Computed values

## SiF4 on an amorphous InGaZnO4 film surface with [OH] = 6.9 nm⁻², non-dissociative adsorption, θ = 0.86 nm⁻²
HSE06-D3//r2SCAN+rVV10 results
remark: not checked against measurements; one small patch, and a learned potential made the glass; the surface is metastable, as it has a lower form; a bond of the surface opens
adsorption energy (negative if bound): -1.34 eV

## amorphous SiBCN with 8% H (modelled as Si28B24N54C8H10), reaction B-C + NH3 → B-NH2 + H-C of one molecule with one B-C bond, at one 1.64 Å bond picked for a low transition state and for a low product, with the attacked B bonded to 1 N and 2 C, and the leaving C to 2 B and 2 Si at angles of 91°, 117° and 121° to the bond
rev-vdW-DF2 on r2SCAN+rVV10 geometries results
remark: barely checked against measurements; the glass is a bond-switching model; this glass's gap and easiest reactions may be those of defects; probably about 0.2 eV too low, to judge by coupled cluster on molecules
transition-state energy (relative to the free gas and the empty glass): -0.08 eV
activation barrier (from the molecule's lowest state beside the bond): 1.12 eV

## gas-phase reaction SiH3(NEt2) + H2O → SiH2(NEt2)(OH) + H2
ωB97M(2)//PBE0-D3(BJ) results
reaction enthalpy at 298 K: -97.5 kJ/mol

## SiHMe3 adsorbed on Si(100)-(2×1), with one H on each dimer atom, non-dissociative adsorption, θ = 0.85 nm⁻²
r2SCAN+rVV10 results
net Bader charge on the adsorbate: -0.01 e
vacuum level shift on adsorption: -0.18 eV

## bare Mo(110) surface, reaction CH3S* → CH3* + S* at a full inhibitor layer of methanethiol (bound by MeSH → CH3S* + ½ H2; 7.8 per nm²), A = 1.54 nm² per cell
optB88-vdW//r2SCAN+rVV10 results
remark: r2SCAN+rVV10 missed its lab check on layers' densities and losses; the products may lie far above their lowest places
reaction energy (to the adsorbed products): -0.18 eV

## cubic In2O3, zinc substituting for indium, at the 24d position, 6 × O at ⟨d⟩ = 2.19 Å
r2SCAN with HSE06 band edges results
remark: a further charge may be stable; this method missed its lab check
highest stable charge: 2 e
lowest stable charge: -1 e

## Sc-doped polar orthorhombic (Pca2_1) ZrO2 with Sc on 6.25% of cation sites, compensating vacancies on 1.56% and uncompensated vacancies on 1.56% of the O sites, unstressed, disorder represented by a single Zr30Sc2O62 quasirandom cell
r2SCAN+rVV10 results
mean Born effective charge of Sc: 4.02 e
mean Born effective charge of Zr: 5.29 e
mean Born effective charge of O: -2.69 e

## sinoite (Si2N2O), nitrogen on the oxygen site, defect charge +1, total spin 1, approximate point group Cs
DD-PBE0 on HSE06 geometries results
remark: HSE06, which gave the structure, may spread the hole too far
net spin on all the N atoms: 2.00 electrons
net spin on all the O atoms: 0.02 electrons
net spin on all the Si atoms: -0.02 electrons

## electron attachment to an isolated TaF2(OH) molecule with dissociation into neutral TaF2 and the OH⁻ anion
B2GP-PLYP-D3(BJ)//ωB97X-D3(BJ) results
remark: not checked against measurements; a ground state's spin is unsure
thermochemical threshold energy at 0 K: 3.90 eV

## the second transition state in the aqueous cleavage of the In-P bond of InCl2(H2O)-PH2 (a cluster model of InP) by H3PO4, 3 further explicit waters, etchant at 1 mol/L, a path on which the metal first binds the new group; at this point: 2 H transfers
ωB97M-V/SMD//B3LYP-D4 results
In-P Wiberg bond order (bond to the leaving group): 0.77
intrinsic atomic orbital charge on the central In: 1.16 e
intrinsic atomic orbital charge on the leaving P: 0.04 e

## non-crystalline HfO2 with 6.7 surface OH groups per square nanometer, reaction butanal → C4H7O* + H* (as an enolate), A = 1.19 nm² per cell
rev-vdW-DF2//r2SCAN+rVV10 results
remark: r2SCAN+rVV10 missed its lab check on barriers; one patch of a glass that a learned potential made
activation barrier (from the adsorbed state): 0.85 eV
transition-state energy (relative to the separated reactants): -0.16 eV

## 4H-SiC(000-1) covered with H, reaction NH3(g) + H* → NH2* + H2(g) (exchange with a surface group; the two bonds swap partners) at a surface C atom, A = 0.98 nm² per surface cell
HSE06-D3(BJ)//r2SCAN+rVV10 with a CCSD(T) cluster correction results
remark: not checked against measurements
adsorption energy before reaction (negative if bound): -0.15 eV
reaction energy (from the separated reactants to the separated products): 1.26 eV
reaction energy (from the separated reactants to the adsorbed products, before desorption): 1.20 eV
desorption energy of the gaseous product: 0.06 eV